| Crystal | Space group | Functional | Result |
|---|---|---|---|
| ZnCuCa | Pmma, orthorhombic | r²SCAN | imaginary part of the dielectric constant due to interband transitions at 3 eV 5.8; imaginary part of the dielectric constant due to interband transitions at 5 eV 3.8 |
| Ti5CoAs2 | I4/mcm | r²SCAN | n(As 4p) per atom summed over filled states 3.9; E<sub>F</sub>-referenced center of mass of the occupied As 4p partial DOS -4.18 eV |
| Pu<sub>2</sub>RbCl<sub>5</sub> | I4/mcm, tetragonal | r²SCAN+U | ⟨q<sub>Bader</sub>⟩(Rb) 0.88 e; ⟨q<sub>Bader</sub>⟩(Pu) 1.54 e; ⟨q<sub>Bader</sub>⟩(Cl) -0.79 e |
| Cu<sub>2</sub>Pb<sub>2</sub>Br<sub>7</sub> | C2/m, monoclinic | r²SCAN+rVV10 | mean atomic volume 32.3 Å^3/atom |
| Tl6WO12 | R-3 | r²SCAN | density of states effective mass for electrons 0.17 m0; conduction band effective density of states N<sub>c</sub> at 300 K 1.7e+18 cm^-3; CB1–CB2 separation 2.72 eV; m<sub>h</sub> 6.3 m0; m<sub>h</sub>* (DOS) 12 m0; effective DOS N<sub>v</sub> (T = 300 K) 1e+21 cm^-3 |
| Ga<sub>6</sub>Hf<sub>10</sub>C | P-31m, trigonal | r²SCAN | imaginary part of the dielectric constant due to interband transitions at 3 eV 13; imaginary part of the dielectric constant due to interband transitions at 5 eV 8.3 |
| EuOF | P4/nmm | HSE06 | calculated band gap 3.04 eV |
| Al<sub>9</sub>La<sub>2</sub>Ca | R-3m, rhombohedral | r²SCAN | plasma energy 3.24 eV; Fermi velocity v<sub>F</sub> (rms) 4.16 ×10⁵ m/s; bulk resistivity × electron mean free path 21.2 ×10⁻¹⁶ Ω m²; minimum plasma frequency 3.07 eV; maximum plasma energy ħω_p 3.32 eV; resistivity–mean free path product along the best axis 20.6 ×10⁻¹⁶ Ω m² |